First-principles data

Formula, Space group, Case, Method, Remark, Result
AuCo4Zr, F-43m, "point defect Pt_Co, 1 out of 16", DFT (LDA), -, density of electronic states g(E) within roughly 0.4 eV on either side of the Fermi level 1.334 states/eV per atom; DOS spin polarization near EF -61.29 %; M_tot per cell 17.42 μ_B; largest atomic spin magnetic moment 1.262 μ_B
AlHf5Sn2, C2/c, "point defect V_Hf (q = 0) (6-fold site), 32 atoms per supercell", DFT-PBEsol, -, density of electronic states g(E) within roughly 0.4 eV on either side of the Fermi level 0.927 states/eV per atom
Al3Co2Ni3, Amm2, -, DFT-r2SCAN, -, density of electronic states g(E) within roughly 0.4 eV on either side of the Fermi level 0.484 states/eV per atom; DOS spin polarization near EF -15.31 %; largest atomic spin magnetic moment 1.659 μ_B
A15 Mo3Si, -, "point defect Pd_Si, 25% Pd doping", DFT-HSE06, -, density of electronic states g(E) within roughly 0.4 eV on either side of the Fermi level 0.403 states/eV per atom
Ca2Zn3, Immm, "Al substituting for Zn (site 1 of 2), 8.33% Al", DFT-PBEsol, -, density of electronic states g(E) within roughly 0.4 eV on either side of the Fermi level 0.529 states/eV per atom
Al16Ga2Ir3Rh15, C2/m, far configuration, r2SCAN+SOC, -, density of electronic states g(E) within roughly 0.4 eV on either side of the Fermi level 0.331 states/eV per atom
BaAu2AlSn, P4/nmm, "neutral Sn-on-Au antisite (4-fold site), 30-atom cell", r2SCAN+D3(BJ)-ATM, -, density of electronic states g(E) within roughly 0.4 eV on either side of the Fermi level 0.413 states/eV per atom
TiV7, R-3m, "point defect Hf_Ti, 1 out of 4", DFT-r2SCAN, -, density of electronic states g(E) within roughly 0.4 eV on either side of the Fermi level 1.567 states/eV per atom
CuGePSe, R3m, "Bi substituting for Se, 1 in 13", DFT (LDA), -, density of electronic states g(E) within roughly 0.4 eV on either side of the Fermi level 0.256 states/eV per atom
Au2Co4Mn2N, I4/mmm, -, DFT-r2SCAN, -, density of electronic states g(E) within roughly 0.4 eV on either side of the Fermi level 0.620 states/eV per atom; DOS spin polarization near EF -31.17 %; largest atomic spin magnetic moment 3.246 μ_B
Al3CoSc2, P63/mmc, "point defect Al_Co (q = 0), 36 atoms per supercell", HSE12s, -, density of electronic states g(E) within roughly 0.4 eV on either side of the Fermi level 0.441 states/eV per atom
P2TiW, P-3m1, "point defect V_Ti (q = 0), 36 atoms per supercell", DFT-HSE06, -, density of electronic states g(E) within roughly 0.4 eV on either side of the Fermi level 0.349 states/eV per atom
TaRuP, Pnma, -, DFT-HSE06, -, density of electronic states g(E) within roughly 0.4 eV on either side of the Fermi level 0.192 states/eV per atom
Sc3In2Al, P4/mmm, "neutral Al vacancy, 24-atom cell", DFT-PBEsol, -, density of electronic states g(E) within roughly 0.4 eV on either side of the Fermi level 0.881 states/eV per atom
A15 SiV3, -, "point defect Ru_V, 1 out of 24", OFR2, -, density of electronic states g(E) within roughly 0.4 eV on either side of the Fermi level 1.115 states/eV per atom
ordered W0.75Mo0.25, Fm-3m, -, r2SCAN+SOC, doubtful, density of electronic states g(E) within roughly 0.4 eV on either side of the Fermi level 0.497 states/eV per atom